DFT results

With harmonic phonons in HSE06 (as a correction to r2SCAN's), we obtain for Sr$_2$TmTaO$_6$ (P2$_1$/c) a first moment of the normalized HSE06 phonon DOS of 299 cm⁻¹, a harmonic ZPVE at the HSE06 level of 55.6 meV atom⁻¹, a lowest phonon frequency at cell-doubling wavevectors (HSE06, negative if imaginary) of 59 cm⁻¹ and a maximum phonon frequency (HSE06) of 821 cm⁻¹.
Calculations on Sr$_3$IrO$_6$ (P2$_1$/c) with harmonic phonons in HSE06 (as a correction to r2SCAN's, with PBEsol+U's Born charges) yield a first moment of the normalized HSE06 phonon DOS of 299 cm⁻¹, a harmonic ZPVE at the HSE06 level of 55.7 meV atom⁻¹, a lowest phonon frequency at cell-doubling wavevectors (HSE06, negative if imaginary) of 24 cm⁻¹, a highest HSE06 phonon frequency of 756 cm⁻¹, a HSE06 rms displacement of Sr along one axis at 0 K of 0.0418 Å and a HSE06 mean force constant of Sr of 115 N/m.